Calculated properties

With r²SCAN+rVV10, we obtain for the P4/mmm CoPt (101)/R-3 CrBr₃ (0001) interface (remark: this method failed a lab check: work of separation) a work of separation (WoS) of 0.62 J/m². With r²SCAN+rVV10, we obtain for the R-3m CuGaO₂ (01-12)/Fd-3m ZnGa₂O₄ (100) interface a work of separation (WoS) of 1.60 J/m², a shortest nearest-neighbour distance across the interface of 1.91 Å and an interface dipole potential step ΔV of -0.24 eV. With r²SCAN+rVV10, we obtain for the P-3m1 NiTe₂ (0001)/P-6m2 WN (0001) interface a work of separation (WoS) of 2.58 J/m², a shortest nearest-neighbour distance across the interface of 2.67 Å and a Φ(NiTe₂) − Φ(WN) of -0.60 eV. Calculations on the P4/mmm FeNi (100)/Pnnm RuSb₂ (110) interface with r²SCAN+rVV10 (remark: this method failed a lab check: work of separation) yield a work of separation (WoS) of 2.76 J/m². Calculations on P63/m Ti3Se4(10-10) on Pm-3m ScAl3(110) with r²SCAN+rVV10 yield a work of separation (WoS) of 1.66 J/m², a shortest nearest-neighbour distance across the interface of 2.54 Å and a Φ(Ti₃Se₄) − Φ(ScAl₃) of 0.09 eV. Calculations on Pd (001) bonded to YVO₄ (110) (zircon type) with r²SCAN+rVV10 (remark: this method failed a lab check: a work of adhesion's change between two substrates) yield an interfacial cleavage energy of 1.01 J/m², a work of adhesion (lesser of the work of separation and twice the metal surface energy) of 1.01 J/m² and an equilibrium contact angle of 121 °. Calculations on the Pm-3m ScAl₃ (110)/Fm-3m CaO (100) interface with r²SCAN+rVV10 (remark: this method failed a lab check: work of separation) yield a work of separation (WoS) of 0.94 J/m². Calculations on CuPd (110) bonded to GeO₂ (110) (rutile structure) with r²SCAN+rVV10 (remark: this method failed a lab check: a work of adhesion's change between two substrates) yield an interfacial cleavage energy of 1.37 J/m², a work of adhesion (lesser of the work of separation and twice the metal surface energy) of 1.37 J/m² and an equilibrium contact angle of 107 °. With r²SCAN+rVV10, we obtain for the F-43m GaSb (100)/Cmce P (010) interface a work of separation (WoS) of 0.39 J/m², a shortest nearest-neighbour distance across the interface of 2.74 Å and an interface dipole potential step ΔV of 0.04 eV. With r²SCAN+rVV10, we obtain for Ibam V6Si5(011) on Im-3m Na(110) a work of separation (WoS) of 1.23 J/m², a shortest nearest-neighbour distance across the interface of 2.83 Å and a Φ(V₆Si₅) − Φ(Na) of 1.50 eV. With r²SCAN+rVV10, we obtain for the Pnma Co₂Si (101)/P6₃/mmc C (0001) interface a work of separation (WoS) of 0.64 J/m², a shortest nearest-neighbour distance across the interface of 2.04 Å and a Φ(Co₂Si) − Φ(C) of 0.69 eV. Calculations on the I4/mcm Zr₂Ni (110)/P6₃/mmc Tc (10-10) interface with r²SCAN+rVV10 yield a work of separation (WoS) of 5.07 J/m², a shortest nearest-neighbour distance across the interface of 2.70 Å and a Φ(Zr₂Ni) − Φ(Tc) of -1.08 eV. Calculations on the Pca2₁ HfO₂ (110)/Fm-3m GeTe (110) interface with r²SCAN+rVV10 yield a work of separation (WoS) of 0.82 J/m², a shortest nearest-neighbour distance across the interface of 1.88 Å and an interface dipole potential step ΔV of -1.03 eV. Calculations on Fm-3m InTe(100) on I41/a BaMoO4(001) with r²SCAN+rVV10 (remark: this method failed a lab check: work of separation) yield a work of separation (WoS) of 0.33 J/m². With r²SCAN+rVV10, we obtain for the P-6m2 TaN (10-10)/R-3m RbSmS₂ (10-14) interface (remark: this method failed a lab check: work of separation) a work of separation (WoS) of 0.84 J/m². Calculations on Fd-3m SrPd2(110) on F-43m GaN(110) with r²SCAN+rVV10 (remark: this method failed a lab check: work of separation) yield a work of separation (WoS) of 2.09 J/m². With r²SCAN+rVV10, we obtain for TiAl (101) bonded to V-terminated V₃Si (001) (A15 type) an interfacial cleavage energy of 3.79 J/m², a work of adhesion (lesser of the work of separation and twice the metal surface energy) of 3.79 J/m², an equilibrium contact angle of 32 ° and a metal–substrate distance of 1.72 Å. Calculations on Na (110) bonded to C-terminated Ti₃AlC (001) (antiperovskite type) with r²SCAN+rVV10 yield an interfacial cleavage energy of 1.15 J/m², a work of adhesion (lesser of the work of separation and twice the metal surface energy) of 0.53 J/m², an equilibrium contact angle of 0 ° and a metal–substrate distance of 2.37 Å. With r²SCAN+rVV10, we obtain for the I4₁md NbP (101)/P-3m1 MgAl₂C₂ (0001) interface (remark: this method failed a lab check: work of separation) a work of separation (WoS) of 1.57 J/m². Calculations on the P-6m2 MoC (11-20)/P6₃/mmc Zr (0001) interface with r²SCAN+rVV10 yield a work of separation (WoS) of 4.72 J/m², a shortest nearest-neighbour distance across the interface of 2.13 Å and a Φ(MoC) − Φ(Zr) of -0.10 eV. With r²SCAN+rVV10, we obtain for the R-3m Ba₃As₂O₈ (01-12)/I4mm BaSrTi₂O₆ (100) [perovskite (110)] interface a work of separation (WoS) of 1.17 J/m², a shortest nearest-neighbour distance across the interface of 2.46 Å and an interface dipole potential step ΔV of -0.10 eV. With r²SCAN+rVV10, we obtain for F-43m BeTe(110) on P-4m2 AlGaAs2(100) [zincblende (110)] an interfacial separation energy per unit area of 1.54 J/m², a smallest atom-to-atom distance between the two slabs of 2.22 Å and an interfacial dipole shift of -0.09 eV. With r²SCAN+rVV10, we obtain for the P6₃/mmc Ti (0001)/Fd-3m HfW₂ (111) interface a work of separation (WoS) of 5.77 J/m², a shortest nearest-neighbour distance across the interface of 2.59 Å and a Φ(Ti) − Φ(HfW₂) of -0.49 eV. With r²SCAN+rVV10, we obtain for the F-43m InAs (100)/I-4 ZnGa₂Te₄ (100) interface a work of separation (WoS) of 1.16 J/m², a shortest nearest-neighbour distance across the interface of 2.39 Å and an interface dipole potential step ΔV of -0.62 eV.